Calculated properties

| formula | space group | system | functional | remark | IP (DD-RSH-CAM) [eV] | EA (DD-RSH-CAM) [eV] |
|---|---|---|---|---|---|---|
| Bi3AlO6 | Cmc21 | (110) surface | DD-RSH-CAM, as a correction to r2SCAN+rVV10 | the crystal distorts in a learned potential | 6.47 | 2.38 |
| calcite-type indium borate | - | (10-14) surface | DD-RSH-CAM, as a correction to r2SCAN+rVV10 | - | 9.64 | 3.15 |
| zircon-type LuVO4 | I41/amd | (100) surface, against: water | DD-RSH-CAM, as a correction to r2SCAN | - | 9.74 | 3.75 |
| InAlN$_2$ | Pna2$_1$, No. 33 | (100) surface | DD-RSH-CAM, as a correction to r2SCAN | - | 6.56 | 3.32 |
| BaGeSi$_3$O$_9$ | P-6c2, No. 188 | (11-20) surface | DD-RSH-CAM, as a correction to r2SCAN+rVV10 | - | 11.05 | 2.56 |
| chalcopyrite silver indium sulfide | I-42d, No. 122 | (101) surface | DD-RSH-CAM, as a correction to r2SCAN+rVV10 | - | 6.64 | 4.60 |
| Sr$_2$SiS$_4$ | P2$_1$/m, No. 11 | (10-1) surface, atoms: as cut | DD-RSH-CAM, as a correction to r2SCAN | - | 4.90 | 0.11 |
| GeSiSe3 | P21/c | (100) surface | DD-RSH-CAM, as a correction to r2SCAN+rVV10 | - | 5.90 | 3.58 |